Calculated properties

According to r²SCAN, an In atom (with a share of the trapped electrons; neighbours O at 2.17, 2.24, 2.24 and 2.30 Å; nearest metal Zn at 2.71 Å; 3.9 Å from the defect) at interstitial H (charge -1; as a hydroxyl; nearest metals In at 2.6 Å, Zn at 2.7 Å, In at 2.7 Å, In at 2.7 Å and In at 2.8 Å) in amorphous In-Ga-Zn-O (In:Ga:Zn = 2:1:2) (remark: a learned potential made the glass; it may ionize in a larger cell; metals trap two of the electrons, and in HSE06 such forms are almost never as stable as charge +1; includes a lasting rearrangement of the glass) has a gain of s electrons in the atom's sphere (relative to the same atom without the defect) of 0.16. According to RPBE, a Si3≡Si• dangling bond near the Al<sub>2</sub>O<sub>3</sub>/Si(001) interface (0.9 Å into the Si from interface 1, the upper (001) face of Si against Al2O3, total charge 0, reaction: Si-H → bare Si + H in a nearby bond) (remark: one path at one site in one model; the products have a lower arrangement; the same calculation in HSE06 missed its lab check) has a reverse barrier of 0.33 eV and a reaction energy (final less initial state) of 1.40 eV. At the RPBE//rev-vdW-DF2 level, Co(CO)(NO)* dissociation into Co(CO)* and NO* on the Al/Co-terminated CoAl(110) surface (remark: this method puts whole depositions too far uphill) shows a reaction energy (each species adsorbed separately) of 0.25 eV. At the HISS level, a nearest-neighbor V<sub>O</sub>–Sn<sub>Hf</sub> pair in m-HfO<sub>2</sub> (O site with Hf coordination number 3 and average bond distance 2.08 Å, supercell moment 1 μB for charge -1, 0 μB for charge -2) (remark: this method missed its lab check) shows a transition level above valence band (-1/-2) of 5.79 eV and a transition level below conduction band (-1/-2) of 0.78 eV.